Calculated properties

| formula | system | theory | remark | result |
|---|---|---|---|---|
| bare wurtzite ZnO(10-10) surface | surface Zn atom (bonded to 3 O, and to N of the adsorbate; 0.1 Å below the adsorbate-free surface's top heavy atom; one of 2 alike) beside the adsorbed product of the step Hf(NEtMe)4 → Hf(NEtMe)3* + NEtMe*, coverage 0.75 per nm² | r²SCAN on r²SCAN+rVV10 geometries | the product may have lower forms | ground-state q_Bader(Zn) 1.23 e; Bader charge on core-ionised Zn, counting the hole's positive charge 1.80 e; initial-state Zn 2p3/2 CLS range over like atoms (max − min) 0.09 eV |
| bare amorphous InGaZnO4 | surface Zn atom (bonded to 3 O, and to N of the adsorbate; 1.1 Å below the adsorbate-free surface's top heavy atom) beside reacted ZrCp(NMe2)3 (split into C9H17N2Zr (on O and Zn) and C2H6N (on Ga)), coverage 0.86 per nm² | r²SCAN on r²SCAN+rVV10 geometries | one small patch, and a learned potential made the glass; other products may be lower | ground-state q_Bader(Zn) 1.24 e; Bader charge on core-ionised Zn, counting the hole's positive charge 1.81 e |